According to GAM, tetragonal Ba₄Mg₈SnBiAs₆ in #121 has a formation energy of -0.17 eV/atom. According to r²SCAN, tetragonal intermetallic ZrSn₂ in #141 (using the ZrIn₂ cell parameters) has an average nearest-neighbor distance of 2.975 angstrom and a ⟨d_NN⟩ (Sn site, 12-fold coordination) of 3.155 angstrom. According to r²SCAN, trigonal vanadium cobalt nickel silicide (V₂CoNi₂Si₄) in #156 has a N(E) within ~0.2 eV of E_F of 0.402 states/eV per atom, a spin polarization P close to the Fermi level of 52.74 % and a largest single-site spin moment (m_max) of 0.735 μB. At the rSCAN level, tetragonal lead metastannate in #99 (remark: doubtful) shows a directionally averaged hole effective mass (harmonic mean) of 0.952 m_e. According to r2SCAN+rVV10, GaSb3S3Te3 in Pm (-1.5% uniaxial strain along [010]) (remark: doubtful) has a k (589 nm) of 2.910. At the r²SCAN level, tetragonal chromium boride (Cr₅B₃) in #140 (sheared by +1.12% between the [001] and [100] axes) shows an average nearest-neighbor distance of 2.073 angstrom, a shortest Cr nearest-neighbour distance of 2.137 angstrom and a longest Cr–X distance (X = first-shell neighbor) of 2.263 angstrom. At the r²SCAN level, CoPdSi in P4/nmm shows a power reflection coefficient at 589 nm of 46.91 %, a refractive index at 589 nm of 3.818, a k (589 nm) of 2.356, a refractive index at 193 nm of 1.617 and a k (193 nm) of 1.903. At the SevenNet-l3i5 (machine-learned potential) level, cubic sodium silver titanium telluride (NaAg₃TiTe₄) in #215 shows a V/N of 32.6 Å^3/atom.